Simulation summary

Task: estimate the r2SCAN on r2SCAN+rVV10 geometries result for a Wulff-shaped particle of θ (C2/m) Al2O3 (with water at a chemical potential of -1.5 eV from a free molecule's energy at 0 K, from bulk and surface energies alone) (remark: the same calculation in r2SCAN+rVV10 missed its lab check).
Answer: equivalent sphere diameter below which it is more stable than the α (corundum, R-3c) phase (at that phase's density) 4.0 nm